First-principles data

rhombohedral AlIr$_3$Tm$_2$ (R-3m); DFT-r2SCAN (remark: 4f moments left out); net magnetic moment μ: 0.00 μB/atom